First-principles data

Ni5In3 (space group No. 65) (-1.6% biaxial strain parallel to (010)) was studied in r2SCAN, where its maximum distance from Ni to its first-shell neighbors equals 2.829 Å and its (010) out-of-plane strain equals 1.790 %.
Fe4Co2PtNi3 (space group No. 38) (at 3 GPa) was studied in r2SCAN, where its maximum distance from Ni to its first-shell neighbors equals 2.601 Å and its volume change equals -1.588 %.
Within r2SCAN, Ru2PtPdNi4 (space group No. 25) (-1% biaxial strain parallel to (010)) is found to have a maximum distance from Ni to its first-shell neighbors of 2.700 Å and a (010) out-of-plane strain of 1.210 %.
Within HSE06, BaNiO2 (space group No. 63) (+0.8% biaxial strain parallel to (100)) is found to have a maximum distance from Ni to its first-shell neighbors of 1.880 Å and a (100) out-of-plane strain of -0.393 %.
Within r2SCAN, CoPtNi6Si8 (space group No. 6) (-3% biaxial strain parallel to (001)) is found to have a maximum distance from Ni to its first-shell neighbors of 2.810 Å and a (001) out-of-plane strain of 3.381 %.
CoNiV4Se8 (space group No. 2) (at 15 GPa) was studied in r2SCAN, where its maximum distance from Ni to its first-shell neighbors equals 2.412 Å and its volume change equals -11.30 %.
Within r2SCAN, LaNiSn2 (space group No. 63) is found to have a maximum distance from Ni to its first-shell neighbors of 2.584 Å.
Within r2SCAN, PdCo2Pt5Ni2 (space group No. 10) (-2% strain applied along the [100] axis) is found to have a maximum distance from Ni to its first-shell neighbors of 2.800 Å and a ⟨ε_⊥⟩ of 0.582 %.
Within r2SCAN, NiPtBi3 (space group No. 11) (-1.5% strain applied along the [001] axis) is found to have a maximum distance from Ni to its first-shell neighbors of 2.910 Å.
Pd3CoPtNi5 (space group No. 6) (+1.5% biaxial strain parallel to (001)) was studied in PBEsol, where its maximum distance from Ni to its first-shell neighbors equals 2.815 Å and its (001) out-of-plane strain equals -1.403 %.
Within r2SCAN, Ni5Al6 (space group No. 71) (+2% biaxial strain parallel to (001)) is found to have a maximum distance from Ni to its first-shell neighbors of 2.939 Å and a (001) out-of-plane strain of -1.276 %.
SrIrNi (space group No. 74) (+0.8% strain applied along the [100] axis) was studied in r2SCAN, where its maximum distance from Ni to its first-shell neighbors equals 2.679 Å and its ⟨ε_⊥⟩ equals -0.321 %.